Calculated properties

compound & symmetry & case & theory & remark & result \\
\hline
MoSi2-type Ti$_{2}$Pd & - & (1 0 1) facet, t$_{film}$ = 11.8 Å & mBEEF & doubtful: it includes the strain energy of another functional's geometry & surface energy 2.10 J/m2 \\
CuCo$_{2}$Ge$_{2}$ & #13 & aluminum at the germanium position (9-fold site), 1 in every 12 substituted & r²SCAN & - & density of states within about 0.4 eV of the Fermi level 0.460 states/eV per atom; spin polarisation near the Fermi level -3.84 %; net spin moment of the cell 5.017 μB; largest spin moment on one atom 0.803 μB \\